Calculated properties

Q: What does DFT (PBEsol) give for Ca1 Ga3 H3 Sn3 Sr2 [R3] (remark: doubtful)?
A: The CBM effective mass is 0.30 m_0.

Task: estimate the DFT (PBE) result for Cd1 O8 W2 Zn1 [P2] ((100)-plane biaxial strain: +0.8%).
Answer: CBM effective mass 1.68 m_0

Q: What does GFN1-xTB (tight binding) give for Mo1 Se4 W1 [P-3m1] (6 GPa)?
A: The CBM effective mass is 0.63 m_0.

Q: What does DFT (PBEsol) give for Ba2CaSn3O9 [P-3m1]?
A: The CBM effective mass is 0.18 m_0.

Task: estimate the DFT (PBEsol) result for Cd3 Mg1 S1 Se3 [R3m] (strained +5.4% in shear between [1-100] and [11-20]).
Answer: CBM effective mass 0.10 m_0

Q: What does DFT (PBE) give for W2MoO9 [Cmmm] (at 10 GPa) (remark: doubtful)?
A: The CBM effective mass is 0.23 m_0.

Q: What does DFT (PBE) give for Hf3 O8 Zr1 [P-4m2]?
A: The CBM effective mass is 1.05 m_0.

Task: estimate the DFT (PBEsol) result for YIn2N3 [P-3m1].
Answer: CBM effective mass 0.13 m_0

Q: What does PBE+D3(BJ) give for Ba1 Li4 N2 [I41/amd]?
A: The CBM effective mass is 0.30 m_0.

Q: What does BLYP give for Al1 Ga1 O6 Y2 [R3]?
A: The CBM effective mass is 0.45 m_0.

Task: estimate the DFT (PBE) result for C2 Si1 Zr1 [P3m1].
Answer: CBM effective mass 0.57 m_0

Q: What does RPBE give for Ba1 O1 Pb1 S1 [R3m] (uniaxial strain ∥ [0001]: -1%)?
A: The CBM effective mass is 0.30 m_0.

Task: estimate the r²SCAN+rVV10 result for Ga1 O6 Sc3 [R3] ((0001)-plane biaxial strain: +2%).
Answer: CBM effective mass 2.02 m_0

Task: estimate the RPBE result for orthorhombic MgSiN2 [Pna21].
Answer: CBM effective mass 0.36 m_0

Q: What does DFT (PBEsol) give for Ge1 Mg2 O6 Ti1 [R3] ((0001)-plane biaxial strain: +0.5%)?
A: The CBM effective mass is 1.33 m_0.

Task: estimate the rev-vdW-DF2 result for Al1 B1 N2 [Pmm2].
Answer: CBM effective mass 0.48 m_0